{"compound": "SrLi4N2", "space_group": "I4_1/amd, tetragonal", "system": "at 600 K", "method": "r²SCAN", "median heat-carrier speed in the least thermally conductive direction [km s⁻¹]": 3.0, "median τ of heat-carrying phonons along the direction of lowest κ [ps]": 8.4}
{"compound": "NiAs-type manganese monoselenide", "space_group": "P6_3/mmc, hexagonal", "method": "r²SCAN", "rms vibrational amplitude of manganese along a single axis at T = 298 K [Å]": 0.112, "rms vibrational amplitude of selenium along a single axis at T = 298 K [Å]": 0.089}